| compound | space group | functional | remark | average volume per atom [Å^3/atom] |
|---|---|---|---|---|
| MnInAl | P42/mmc | HSE06 hybrid DFT | not the ground state; doubtful | 21.1 |